## BGa2LuRu2 (P4/mmm, No. 123)
GGA-PBEsol results
DOS near E_F (about ±0.2 eV): 0.309 states/eV per atom
G_H: 91.02 GPa
Young's modulus (Voigt–Reuss–Hill average): 231.5 GPa
elastic constant C11: 390.9 GPa
elastic constant C12: 82.39 GPa
elastic constant C13: 74.25 GPa

## face-centered cubic gold
OFR2 results
DOS near E_F (about ±0.2 eV): 0.281 states/eV per atom
average Fermi velocity: 13.59 10⁵ m/s
ħω_p (directional average): 8.978 eV
direction-averaged resistivity scaling figure of merit (ρ_0λ): 8.399 10⁻¹⁶ Ω m²
experiment: plasma energy = 9.1 eV (Drude plasma energy)

## AgHfInPd (F-43m, No. 216)
r2SCAN meta-GGA results
DOS near E_F (about ±0.2 eV): 0.358 states/eV per atom
average Fermi velocity: 5.801 10⁵ m/s
ħω_p (directional average): 4.280 eV
direction-averaged resistivity scaling figure of merit (ρ_0λ): 16.40 10⁻¹⁶ Ω m²

## CaSSeY (R3m, No. 160), shear strain of +3.6% between the [0001] and [1-100] directions
HSE06 hybrid DFT results
DOS near E_F (about ±0.2 eV): 0.307 states/eV per atom
average Fermi velocity: 6.887 10⁵ m/s
energy relative to the unstrained structure: 5.719 meV per atom
shear stress: 2.238 GPa

## RuCu2Al3 (P-3m1)
mBEEF results
DOS near E_F (about ±0.2 eV): 0.293 states/eV per atom

## Cu2S3TeV (Cm, No. 8), biaxial ε_∥ = +1.5%, (001) plane
rVV10 results
DOS near E_F (about ±0.2 eV): 0.586 states/eV per atom
energy relative to the unstrained structure: 2.391 meV per atom
average of the two in-plane principal stresses (tension taken as positive): 1.137 GPa

## O2PbV (R-3m, No. 166), uniaxially strained by +1% along [1-100]
HSE06 hybrid DFT results
DOS near E_F (about ±0.2 eV): 0.099 states/eV per atom
spin polarisation near the Fermi level: 26.03 %
largest on-site spin moment: 1.678 μ_B
energy relative to the unstrained structure: -5.901 meV per atom
stress along the uniaxial loading direction (positive for tension): -3.159 GPa

## Ag2ZnGa (Cmmm)
GGA-PBEsol results
DOS near E_F (about ±0.2 eV): 0.269 states/eV per atom
average Fermi velocity: 10.17 10⁵ m/s
G_H: 17.45 GPa
Young's modulus (Voigt–Reuss–Hill average): 49.48 GPa
ν (Hill average): 0.418
aggregate compressional wave velocity V_P: 3.660 km/s